Computed values

Cl-covered Si(001)-2×1 with rebonded SB steps, reaction SiH2(g) + Cl* → SiH2Cl* (insertion in a surface bond) at a surface Si atom that is rebonded to a step, 4.73 nm² cell by transition-state theory on r2SCAN+rVV10 (remark: not checked against measurements; a higher saddle may lie on the way; a structure isn't fully relaxed) -> lg(r/s⁻¹) per free surface site, gas → TS, 1 Torr, 600 °C 4.6, lg(r/s⁻¹) per free surface site, gas → TS, 1 Torr, 800 °C 4.2, lg(r/s⁻¹) per free surface site, gas → TS, 1 Torr, 1000 °C 3.9